{"formula": "Ti2SnO6", "sg": "C2", "case": "+2% biaxial strain in the (001) plane", "xc": "GW (G₀W₀@PBE)", "calculated Eg (direct) [eV]": 5.735}
{"formula": "RbCuH2O2", "sg": "C2", "xc": "HSE06", "calculated Eg (direct) [eV]": 4.452}